Calculated properties

tungsten monocarbide (No. 187), WC-type, (0001)[1$\bar{1}$00] shear under constant 2 GPa hydrostatic tension, other stress components relaxed, stress and strain relative to the hydrostatic state by r2SCAN meta-GGA -> shortest interatomic distance d(W–C) at the highest stress for pairs that were neighbours before straining 2.08 Å, maximum W–C bond length at peak stress (bonds as defined in the unstrained crystal) 2.49 Å